Q: What does r²SCAN give for N$_\text{O}$-Sn$_\text{Hf}$ in monoclinic hafnium(IV) oxide in P2$_1$/c (charge state +1, at the O site coordinated by 3 Hf at 2.04–2.14 Å)?
A: The Bader charge on a single Hf atom at 2.8 Å from the defect centre is 2.58 e, the Bader charge on a single Hf atom at 3.0 Å from the defect centre is 2.62 e, the Bader charge on a single O atom at 3.2 Å from the defect centre is -1.34 e, the Bader charge on a single O atom at 3.3 Å from the defect centre is -1.35 e, the average Bader charge of 3 O atoms 3.6 Å from the defect center is -1.33 e and the Bader charge on a single O atom at 3.7 Å from the defect centre is -1.31 e.

Q: What does transition-state theory on r2SCAN+rVV10 give for one adsorbed tungsten atom at a step with a triangular microfacet (B type) on the (0001) surface of osmium (remark: this method missed its lab check on barriers)?
A: The Γ$_{edge}$ per path for hops along the step foot at 25 °C is 1.4e-07 s⁻¹, the Γ$_{edge}$ per path for hops along the step foot at 100 °C is 0.00095 s⁻¹, the Γ$_{edge}$ per path for hops along the step foot at 250 °C is 23 s⁻¹ and the Γ$_{edge}$ per path for hops along the step foot at 400 °C is 6000 s⁻¹.

Task: estimate the rev-vdW-DF2//r2SCAN+rVV10 result for the reaction NH3(g) + C2H5* → NH2* + C2H6(g) (exchange with a surface group; the molecule's H atom bonds to the surface group's C atom, and the rest of the molecule stays on the surface) at a surface Al atom on otherwise clean AlN(10-10) (a neighbouring N bears H, 1.23 nm² cell) (remark: not checked against measurements).
Answer: activation energy E$_a$ measured from the adsorbed state 1.49 eV, ΔE$_{TS}$ (vs. separated reactants) -0.43 eV and ΔE‡_rev (adsorbed products → TS) 1.10 eV

Task: estimate the PW6B95-D3(BJ)//ωB97X-D3(BJ) result for the product complex of the gas-phase ligand exchange Ni(CH2CHCH2)Cp + SiCl4 → NiCpCl + SiCl3CH2CHCH2 (singlet state) (remark: not checked against measurements).
Answer: 298 K enthalpy referenced to the isolated reactants -28.3 kJ/mol

Q: What does HSE give for Be$_\text{Ga}$-Fe$_\text{Ga}$ in gallium mononitride (charge -1, spin 5/2, about C1 symmetry, nucleus: Ga with 4 N at 1.94 to 1.96 Å, 3.21 Å from the atom with the most spin, mean of 2 alike) (remark: the isotropic part lacks core polarization)?
A: The ⁶⁹Ga isotropic hyperfine coupling is 5.96 MHz and the dipolar hyperfine coupling T(⁶⁹Ga) (A∥ = A$_{iso}$ + 2T) is 0.86 MHz.

Task: estimate the r2SCAN ΔSCF on r2SCAN+rVV10 geometries result for a surface Zr atom (bonded to 6 O, and to N of the adsorbate; 1.3 Å below the adsorbate-free surface's top heavy atom) beside the adsorbed product of the step O-H* + O-Hf(NMe2)3* → (O)2Hf(NMe2)2* + HNMe2 (earlier: Hf(NMe2)4 binds at O-H and loses NMe2 as HNMe2) on OH-terminated m-ZrO$_2$(-111) (4.5 bridging OH nm⁻²) (0.75 nm⁻² coverage) (remark: its lab check passed, but had no case like this; the product may have lower forms; less sure for a transition metal in a compound).
Answer: Zr 3d5/2 core-level shift with respect to the substrate line -0.12 eV, Zr 3d5/2 core-level shift excluding final-state screening, relative to the same line of the substrate -0.10 eV and final-state (screening) contribution to the Zr 3d5/2 binding energy shift from the substrate line -0.02 eV

Q: What does r2SCAN+rVV10 give for one Kr atom in amorphous GeSe2 (at one cell's bottleneck, centred 2.23 Å from the nearest atom of the undisturbed glass, closest contact Kr to Se 3.14 Å) (remark: not checked against measurements; a learned potential made the glass)?
A: The percolation barrier for permeation through the glass, measured from the free gas is 1.14 eV and the zero-point energy (ZPE) correction to the energy barrier for permeation is 0.01 eV.

Q: What does DD-r2SCAN give for Na on Al's site in α-Al2O3 in R-3c (net spin 2 μB at charge 0 and 1 μB at charge -1) (remark: such values missed their lab check)?
A: The energy released on relaxing charge state 0 from the equilibrium geometry of charge state -1 to its own is 1.49 eV, the S$_{HR}$ in charge state 0, from the geometry of charge state -1 is 21, the ħΩ (charge 0, 0/-1 configuration coordinate) is 64 meV, the energy released on relaxing charge state -1 from the equilibrium geometry of charge state 0 to its own is 1.67 eV, the S$_{HR}$ in charge state -1, from the geometry of charge state 0 is 22 and the ħΩ (charge -1, 0/-1 configuration coordinate) is 69 meV.